First-principles data

Within PBEsol, the [001] step on the (110) surface of tantalum (space group Im-3m) (unreconstructed, one layer high) (remark: the same calculation in r2SCAN+rVV10 missed its lab check) is found to have an isolated-ledge energy per unit length extrapolated from vicinal surfaces with 4.6–13.9 Å wide terraces of 144.9 meV/Å.
Within RPBE on rescaled PBEsol geometries, the step along [1-11] on the (110) surface of Mo (space group Im-3m) (unreconstructed, one layer high) (remark: the same calculation in r2SCAN+rVV10 missed its lab check) is found to have an isolated-ledge energy per unit length extrapolated from vicinal surfaces with 6.4–14.0 Å wide terraces of 141.6 meV/Å.
Within RPBE on rescaled PBEsol geometries, the B step (close-packed, with a triangular microfacet) on the (111) surface of Rh (space group Fm-3m) (unreconstructed, one layer high) (remark: the same calculation in r2SCAN+rVV10 missed its lab check) is found to have an isolated-ledge energy per unit length extrapolated from vicinal surfaces with 5.4–14.6 Å wide terraces of 146.0 meV/Å.
The step along [010] on the Al-terminated (100) surface of ruthenium aluminide (space group Pm-3m) (unreconstructed, one layer high) was studied in LDA on rescaled PBEsol geometries (remark: the same calculation in r2SCAN+rVV10 missed its lab check), where its isolated-ledge energy per unit length extrapolated from vicinal surfaces with 6.0–14.9 Å wide terraces equals 315.3 meV/Å.
Within LDA on rescaled PBEsol geometries, the step along [011] on the (100) surface of Ir (space group Fm-3m) (unreconstructed, one layer high) (remark: the same calculation in r2SCAN+rVV10 missed its lab check; not converged with the slab's thickness or the k-mesh) is found to have an isolated-ledge energy per unit length extrapolated from vicinal surfaces with 4.1–14.9 Å wide terraces of 78.3 meV/Å.